DFT results

compound; symmetry; system; theory; remark; result
vanadium(II) selenide; #194; -; HSE06+D3; -; "largest atomic moment 2.41 μB; magnetisation 0.00 T; lead of parallel spins over the best other order -246 meV per magnetic atom"
Mg2Cr5C3; P21/m; -; r2SCAN; -; "largest atomic moment 2.16 μB; magnetisation 0.00 T; size of the spin polarisation at Fermi level 0.00 %"
CaSn8; #166; -; r2SCAN; -; "shear modulus 25 GPa; Young's modulus 63 GPa"
Co4Na3Sn13; #223; -; r2SCAN; -; volume 21.9 Å³ per atom
Cl6NiRu; #146; -; r2SCANh; -; "band gap by r2SCANh 1.10 eV; excess of the least direct gap over the band gap by r2SCANh 0.11 eV"
C4CrTi3; #139; double counting: fixed, bands: r2scan, kelvin: 600; r2SCAN+DMFT at 600 K with a fixed double counting; -; magnetic ions' share of the states at the poorer edge of the gap by DMFT, taken as 0 if there is no gap or a wide band sets it 0.00 %
Fe2O5V; #15; -; r2SCAN+U; -; "shear modulus 90 GPa; Young's modulus 235 GPa"
B2Co3; #58; -; r2SCAN; -; "density 7.92 g/cm³; energy above competing phases 53 meV/atom; cohesive energy 5.49 eV/atom; states at Fermi level 0.31 per eV per atom"
CaHfLaO6Sc; #4; -; HSE06; -; calculated band gap 6.10 eV
AsFeNbNi; #131; -; r2SCAN+rVV10; -; formation energy -0.23 eV per atom
AlHgSb3Si; #6; -; r2SCAN+rVV10; -; volume 27.8 Å³ per atom
O4RuTi; #13; -; r2SCAN; -; "density 5.67 g/cm³; cohesive energy 5.89 eV/atom"
Ta3AgSi; P4bm; -; r2SCAN; -; "density 13.37 g/cm³; energy above competing phases 114 meV/atom; cohesive energy 6.55 eV/atom; states at Fermi level 0.52 per eV per atom"
TlYNbO2; I4/mmm; -; r2SCAN; -; net magnetic moment 0.00 μB per atom
Br3CoCs; #194; -; r2SCAN+rVV10; the magnetic order is undecided; net magnetic moment 0.60 μB per atom
Hf4N3; #160; -; r2SCAN; -; formation energy -1.64 eV per atom
In2Zr3TiS8; R-3m; (0001) surface; r2SCAN; -; work function 3.99 eV
Co3N5W; #156; -; r2SCAN; -; volume 9.7 Å³ per atom
BiGeTa6; #129; -; r2SCAN; -; "density 14.59 g/cm³; energy above competing phases 88 meV/atom; cohesive energy 6.82 eV/atom; states at Fermi level 0.73 per eV per atom"
LaMnO4Rh; #2; -; r2SCAN+U; -; "density 7.11 g/cm³; energy above competing phases 85 meV/atom; states at Fermi level 0.13 per eV per atom"
NiPd5Hg4; P4/mmm; -; r2SCAN; -; volume 16.6 Å³ per atom
Sb2Si2Te15; #162; spin polarization neglected; r2SCAN+rVV10; -; formation energy -0.03 eV per atom
Ag2HfO5Ti; #2; -; r2SCAN; -; net magnetic moment 0.00 μB per atom
BaBiVO5; P1; -; r2SCAN+rVV10; -; volume 16.0 Å³ per atom